Simulation summary

LAK on r2SCAN geometries run on amorphous InGaZnO4, Ga atom (bonded to 4 O at 1.82 to 1.88 Å) (the higher in coupling of 2 such), defect-free, quenched sample 1 (remark: such values missed their lab check; a learned potential made the glass) finished: ⁷¹Ga quadrupole coupling constant (C_Q) = 14.3 MHz